Simulation summary

| compound | space group | functional | remark | E<sub>mix</sub> (ref. YGaO<sub>2</sub>Se and ScGaO<sub>2</sub>Se, both P4mm) [meV atom⁻¹] |
|---|---|---|---|---|
| YScGa<sub>2</sub>O<sub>4</sub>Se<sub>2</sub> | #107 | AM05 | doubtful: it includes the strain energy of another functional's geometry | 0.340 |